DFT results

## indium phosphide (F-43m), interstitial H at the core of the 90° Shockley partial dislocation with In core atoms, Burgers vector 1/6⟨112⟩, line along ⟨110⟩, glide plane (111), core structure: glide set, with the double-period reconstruction, one defect per 16.7 Å of line
HSE06 on r²SCAN geometries results
remark: the same calculation in r2SCAN missed its lab check in Si; includes the potential of a charged line, which depends on the cell
E_b to the dislocation (q = +1, E_b > 0 attractive): 1.19 eV

## Ga-Zn-O in the amorphous phase (Ga:Zn at. ratio 1:5), O atom (bonded to 4 Zn; 3.08 Å from the defect) at an O vacancy holding two H (charge +2; as one H on metal and a hydroxyl; the missing O was bonded to 1 Ga and 3 Zn; nearest metals Ga at 1.7 Å, Zn at 2.1 Å, Zn at 2.1 Å, Zn at 2.3 Å and Zn at 3.4 Å)
r²SCAN results
remark: not checked against measurements; a learned potential made the glass; without the cell's charged background, about 0.2 eV higher per unit of positive charge; with the core hole its sign may differ
initial-state ΔBE(O 1s) vs. the O mean in the defect-free film: 0.46 eV
initial-state O 1s core-level binding energy shift relative to the same atom in the defect-free structure: 0.09 eV

## hexagonal gallium nitride, (H(i) + F(i)) complex, M_tot = 1 μ_B at q = +1, M_tot = 0 μ_B at q = 0, metastable state at q = 0
DD-r²SCAN results
remark: the same atoms are lower as another defect; from an extrapolated curve; such barriers missed their lab check, and real ones can be far lower
Marcus electron-capture barrier, q = +1: 0.19 eV
classical hole-capture energy barrier from the crossing of the configuration-coordinate curves, initial charge 0: 0.39 eV
activation barrier for capture of a hole at charge 0, Marcus model: 0.22 eV

## HCHO(ad) → HCO(ad) + H(ad) on EtCp/Ru(0001) (EtCp precoverage 1.9 × 10¹⁴ cm⁻²), A = 1.59 nm²
optB88-vdW//rev-vdW-DF2 results
remark: the same calculation in rev-vdW-DF2 missed its lab check on clean surfaces' barriers; the clean surface's cell may differ in width
transition-state destabilization relative to the clean surface, both energies referenced to the gas (positive = less stable): -0.07 eV

## uptake of one H2O molecule by [Ca(C2H6O7P2)(H2O)5](aq) yielding [Ca(C2H5O7P2)(H2O)6]⁻(aq) plus H⁺(aq), ligand, in any protonation state: 1-hydroxyethane-1,1-diphosphonate
r²SCAN-D4/SMD//B3LYP-D4 with no outer waters and a literature proton hydration energy results
remark: the same calculation in ωB97M-V/SMD missed its lab check; the method's mean absolute error on like measurements is 4.0 log units
−log K_a at 25 °C: 9.4

## Ga-Zn-O in the amorphous phase (Ga:Zn at. ratio 5:1), Ga atom (bonded to 5 O at 1.89 to 2.10 Å), pristine, quenched model 7
r²SCAN with semicore states results
remark: such values missed their lab check; a learned potential made the glass
⁷¹Ga QCC (C_Q): -22.7 MHz

## m-hafnium oxide, (H(i) + Nb(Hf)) complex, charge +1, spin 1/2, about C1 symmetry, nucleus: O with 1 H at 1.91 Å, 1 Nb at 2.05 Å and 2 Hf at 2.08 to 2.14 Å, 2.05 Å from the atom with the most spin
HSE06 results
¹⁷O principal hyperfine coupling constant (smallest in magnitude): 5.57 MHz
principal component of A(¹⁷O) with the second-largest magnitude: -6.58 MHz
principal component of A(¹⁷O) with the largest absolute value: 7.25 MHz
core-polarization contribution to the ¹⁷O isotropic hyperfine coupling constant: 1.63 MHz

## gas-phase protolysis Pt(MeCp)(CH3)Cl2 + HCl → Pt(MeCp)Cl3 + CH4
transition-state theory with Eckart tunneling on ωB97M-V//ωB97X-D3(BJ) results
remark: this method missed its lab check on rates
log10(k_∞/cm³ molecule⁻¹ s⁻¹) at 100 °C: -36.7
log10(k_∞/cm³ molecule⁻¹ s⁻¹) at 200 °C: -31.8
log10(k_∞/cm³ molecule⁻¹ s⁻¹) at 300 °C: -28.6
log10(k_∞/cm³ molecule⁻¹ s⁻¹) at 400 °C: -26.3

## amorphous In-Ga-Zn oxide (In:Ga:Zn = 1:4:1), O atom (bonded to 3 Ga at 1.80 to 2.08 Å), defect-free, quenched sample 7
r²SCAN with semicore states results
remark: such values missed their lab check; a learned potential made the glass
¹⁷O quadrupole coupling constant (C_Q): 4.50 MHz

## In-Ga-O in the amorphous phase (In:Ga at. ratio 1:2), O atom (bonded to 1 In and 2 Ga; 2.80 Å from the defect) at an O vacancy (charge +2; the missing O was bonded to 1 In and 2 Ga; nearest metals Ga at 1.8 Å, In at 2.1 Å, Ga at 2.6 Å, Ga at 3.2 Å and In at 3.3 Å)
r²SCAN results
remark: not checked against measurements; a learned potential made the glass; includes a lasting rearrangement of the glass; without the cell's charged background, about 0.2 eV higher per unit of positive charge; with the core hole its sign may differ
initial-state ΔBE(O 1s) vs. the O mean in the defect-free film: 0.22 eV
initial-state O 1s core-level binding energy shift relative to the same atom in the defect-free structure: 0.30 eV

## reaction Ru(Me-amd)2(CO)2* → Ru(Me-amd)(CO)2* + Me-amd* on Al-terminated RuAl(100) precovered with 13.6 H per nm², 1.61 nm² cell, Me-amd: N,N'-dimethylacetamidinate
RPBE//rev-vdW-DF2 results
remark: the barrier may be far too high, as the path may not begin at the reactant's lowest pose; any barrier to entering the layer is left out; DFT didn't follow the whole path
TS energy vs. gas-phase reactant: 0.07 eV

## amorphous SiO2 with 4.1 OH/nm², band of the bend of OH bonded to Si (the highest in wavenumber of 3 such; one mode per cell) at the reacting site before the step O-H* + SiMe2(NMe2)2 → O-SiMe(NMe2)2* + CH4, simulation cell of 1.5 nm²
r²SCAN+rVV10 results
remark: such values missed their lab check in r2SCAN+rVV10; one small patch, and a learned potential made the glass
harmonic vibrational wavenumber ν̃: 1142 1/cm
ω_harm (D in place of H): 856 1/cm

## bixbyite indium oxide (Ia-3), point defect Os(In), charge +2, spin 3/2, on the In site with 6 O at a mean 2.18 Å, about S6 symmetry, nucleus: In with 6 O at 2.10 to 2.33 Å, 3.37 Å from the atom with the most spin, mean of 6 alike
HSE06 results
¹¹⁵In nuclear quadrupole coupling constant: 178 MHz
η_Q: 0.88
∫(ρ↑ − ρ↓) dV over the atom's Voronoi cell: 0.012 electrons
N_s↑ − N_s↓ in the atom's PAW sphere: 0.006 electrons
spin-up minus spin-down p occupation in the atom's PAW sphere: 0.006 electrons
integrated d spin density inside the atomic PAW sphere: 0.002 electrons

## a shorted capacitor of tetragonal (P42/nmc) Hf0.5Zr0.5O2 (100) between O-ended IrO2(100) electrodes, 8 cation planes thick, ordered alloy, clamped to the polar phase's lattice, pseudocubic indices, fourfold axis in the plane along the polar phase's long axis, rutile IrO2 strained to fit the film, abrupt single-domain model, at the narrower of its two interfaces
r²SCAN+rVV10 results
remark: not checked against measurements; an electrode reconstructed; the film reconstructed here
interfacial separation (outermost film cations to first electrode plane): 1.60 angstrom
first-layer buckling of the electrode: 0.66 angstrom
Bader charge per unit area of the electrode half nearer the interface: -1.33 e/nm²
average Bader charge of the film's outermost O atoms: -1.13 e
maximum height of the film's O atoms above its outermost cation plane: 1.54 angstrom

## supported Nb_5 cluster on bare TaC(100), minimum-energy configuration found, non-reacted with the surface
RPBE results
remark: the same calculation in r2SCAN+rVV10 missed its lab check
energy gain per atom on clustering of isolated adatoms (positive if clustering is favorable): 1.45 eV
binding energy of one atom to the rest of the adsorbed cluster, relative to an isolated adatom (positive if bound): 1.19 eV
energy per atom above the bulk-metal reference: 0.98 eV
energy released per atom on forming the adsorbed cluster from free gas-phase atoms (positive if exothermic): 5.41 eV
reaction energy for dissociation into adsorbed fragments of 3 and 2 atoms: 2.06 eV

## In-Zn-O in the amorphous phase (In:Zn at. ratio 5:1), In atom (bonded to 5 O; 3.88 Å from the defect) at an O vacancy holding one H (charge +1; as H on metal; the missing O was bonded to 2 In and 1 Zn; nearest metals Zn at 1.9 Å, In at 2.2 Å, In at 2.6 Å, Zn at 2.7 Å and In at 3.3 Å)
r²SCAN results
remark: such values missed their lab check, which had only other elements; a learned potential made the glass; includes a lasting rearrangement of the glass; the sign means little, as η is near 1
¹¹⁵In nuclear quadrupole coupling constant (C_Q): -194 MHz
asymmetry parameter η of the electric field gradient tensor: 0.97

## zirconium carbide (Fm-3m), point defect Ir(Zr)
PBEsol on r²SCAN geometries results
remark: not checked against measurements
dissolution energy of Ir with elemental bulk Ir and Zr as reference states: 4.49 eV

## hexagonal lanthanum oxide (P-3m1), (V(La) + Hf(La)) complex, charge -3, spin 1/2, about C1 symmetry, nucleus: Hf with 5 O at 1.99 to 2.13 Å, part of the defect, 4.05 Å from the atom with the most spin
DD-PBE0 on HSE06 geometries results
remark: not fully relaxed; probably depends on the cell's size
∫(ρ↑ − ρ↓) dV over the atom's Voronoi cell: 0.011 electrons

## amorphous 1:3:6 indium-gallium-zinc oxide, pristine, quenched model 6
HSE06 ΔSCF on r²SCAN geometries results
remark: such values missed their lab check; a learned potential made the glass
change in the mean O 1s − In 3d binding energy difference relative to crystalline In2O3: 0.09 eV
shift in the mean binding-energy separation (O 1s minus Ga 2p) with respect to crystalline β-Ga2O3: -0.18 eV
change in the mean O 1s − Zn 2p binding energy difference relative to crystalline ZnO: -0.23 eV

## tetragonal barium titanate, point defect Mo(Ba)
r²SCAN results
remark: the perfect host is probably unstable at 0 K
net atomic charge of Mo from Bader analysis, defect charge state +1: 1.87 e

## monoclinic ZrO2 (P21/c), C on O's site, on the O site with 3 Zr neighbours at a mean 2.09 Å, net spin 1 μB at charge +5 and 0 μB at charge +4, in a metastable form at charge +5
HISS + one-dimensional multiphonon theory with HSE06 coupling results
remark: it has rearranged away from the named sites; one charge is never the lowest (negative U); one vibration describes it poorly; the host also self-traps holes; the repulsion is overstated; such values missed their lab check badly, and real capture can be far faster
σ_p (direct multiphonon, 300 K, q = +4): 1.4e-23 cm²

## β-silicon nitride, (Hf(Si) + B(Si)) complex, charge 0, spin 1/2, about Cs symmetry, nucleus: N with 1 B at 1.56 Å and 2 Si at 1.73 to 1.74 Å, 2.5 Å from the atom with the most spin, mean of 2 alike
HSE06 results
spin-up minus spin-down p occupation in the atom's PAW sphere: 0.034 electrons

## reaction Al(CH3CH(CH2)CH3)2(hfac)* → Al(CH3CH(CH2)CH3)(hfac)* + CH3CH(CH2)CH3* on Al/Cu-terminated θ-CuAl2(101), hfac: hexafluoroacetylacetonate
optB88-vdW//rev-vdW-DF2 results
remark: the same calculation in rev-vdW-DF2 missed its lab check; the surface itself rearranges; the barrier may be far too high, as the top wasn't joined to the reactant; no saddle, as the path falls straight to the products; further bonds break past the saddle
maximum energy along the proposed reaction path, relative to the adsorbed reactant: 0.38 eV

## amorphous In-Ga-Zn oxide (In:Ga:Zn = 10:1:1), O atom (bonded to 3 In; 3.27 Å from the defect) at an O vacancy (charge +2; the missing O was bonded to 2 In and 2 Zn; nearest metals Zn at 2.2 Å, In at 2.3 Å, In at 2.5 Å, Zn at 2.5 Å and In at 3.4 Å)
r²SCAN results
remark: such values missed their lab check; a learned potential made the glass
¹⁷O quadrupole coupling constant (C_Q): 4.73 MHz
asymmetry parameter η of the electric field gradient tensor: 0.39